Simulation summary

[DFT-r2SCAN] amorphous oxide of In and Zn in the atomic ratio 2:1, O atom (neighbours Zn at 1.86 Å (which has 4 O), Zn at 1.90 Å (4 O), In at 2.09 Å (6 O); 2.34 Å from the defect) at interstitial H (charge -1; as H on metal; nearest metals In at 1.9 Å, In at 2.0 Å, Zn at 2.5 Å, Zn at 2.8 Å and In at 3.0 Å) (remark: not checked against measurements; a learned potential made the glass; usually not the lowest form at this charge; without the cell's charged background, about 0.2 eV higher per unit of positive charge; with the core hole its sign may differ): initial-state O 1s core-level binding energy shift relative to the O average in the defect-free film = -0.72 eV, O 1s binding energy shift in the initial-state approximation, relative to the same atom without the defect = -0.57 eV
[DFT-r2SCAN] Ga2O3 with an amorphous structure, O atom (bonded to 3 Ga; 2.78 Å from the defect) at an O vacancy (charge 0; the missing O was bonded to 3 Ga; nearest metals Ga at 1.4 Å, Ga at 1.7 Å, Ga at 2.3 Å, Ga at 3.3 Å and Ga at 3.4 Å) (remark: not checked against measurements; a learned potential made the glass; includes a lasting rearrangement of the glass; with the core hole its sign may differ): initial-state O 1s core-level binding energy shift relative to the O average in the defect-free film = 0.28 eV, O 1s binding energy shift in the initial-state approximation, relative to the same atom without the defect = 0.50 eV
[DFT-r2SCAN] amorphous In-Ga-Zn oxide (In:Ga:Zn = 3:1:1), O atom (bonded to 2 In and 1 Ga; 3.62 Å from the defect) at an O vacancy with one H 3.6 Å away (charge -1; as H on metal; the missing O was bonded to 2 In and 1 Zn; the metals nearest to the vacant site are In at 1.6 Å, In at 2.1 Å, In at 2.2 Å, Zn at 2.6 Å and Zn at 3.1 Å) (remark: not checked against measurements; a learned potential made the glass; it may ionize in a larger cell; metals trap two of the electrons, and in HSE06 such forms are almost never as stable as charge +1; without the cell's charged background, about 0.2 eV higher per unit of positive charge; with the core hole its sign may differ): initial-state O 1s core-level binding energy shift relative to the O average in the defect-free film = -0.26 eV, O 1s binding energy shift in the initial-state approximation, relative to the same atom without the defect = 0.16 eV
[DFT-r2SCAN] amorphous Ga-Zn oxide (Ga:Zn = 2:1), O atom (bonded to 2 Ga and 1 Zn; 3.27 Å from the defect) at an O vacancy (charge +2; the missing O was bonded to 2 Ga and 1 Zn; nearest metals Ga at 2.0 Å, Ga at 2.4 Å, Zn at 2.9 Å, Ga at 3.0 Å and Zn at 3.7 Å) (remark: not checked against measurements; a learned potential made the glass; includes a lasting rearrangement of the glass; without the cell's charged background, about 0.2 eV higher per unit of positive charge; with the core hole its sign may differ): initial-state O 1s core-level binding energy shift relative to the O average in the defect-free film = -0.09 eV, O 1s binding energy shift in the initial-state approximation, relative to the same atom without the defect = -0.06 eV